Computed values

## diamond(100)-(2×1), with one F on each dimer atom, etch step (*C)2(*CF)CF + H(g) → (*C)(*CF)CHF + *C• (H• breaking the C-C back bond), 1.01 nm² cell
r²SCAN+rVV10 results
length of the newly formed C-H bond in the product: 1.08 Å

## a free-standing (011) film of 5 cation layers cut from polar orthorhombic (Pmn21) HfO2, indexed on a 3.4 × 5.1 × 3.8 Å cell, with 2 × (O replaced by NH) on each face per 43 Å² cell
PBEsol on r²SCAN+rVV10 geometries results
remark: not checked against measurements; includes the effect of the field from its faces' net charge; it may have no barrier to the lower form; only metastable
excess energy normalised to surface area, averaged over both sides, taking the crystal and free NH<sub>3</sub> and H<sub>2</sub>O at 0 K as zero: 2.270 J/m2
total energy referenced to the monoclinic (P21/c) bulk crystal and isolated NH<sub>3</sub> and H<sub>2</sub>O at T = 0 K: 730.5 meV per cation

## non-crystalline Ga-Zn oxide of metal composition Ga:Zn = 1:5, Zn atom (bonded to 4 O; 2.14 Å from the defect) at an O vacancy (charge +2; the missing O was bonded to 1 Ga and 2 Zn; nearest metals Ga at 1.8 Å, Zn at 2.1 Å, Zn at 2.5 Å, Zn at 3.2 Å and Zn at 3.6 Å)
HSE06 on r²SCAN geometries results
remark: such values missed their lab check; a learned potential made the glass
C_Q(⁶⁷Zn): 39.4 MHz

## ZnF<sub>2</sub>(110), reaction Zn(CF3COO)* + F* + CF3COOH(g) → Zn(CF3COO)2* + HF(g) at a top Zn atom (originally bonded to 5 F), lateral cell area of 1.65 nm²
HSE06-D3(BJ)//r²SCAN+rVV10 results
remark: not checked against measurements; a state may be metastable
ligand-uptake reaction energy: 0.10 eV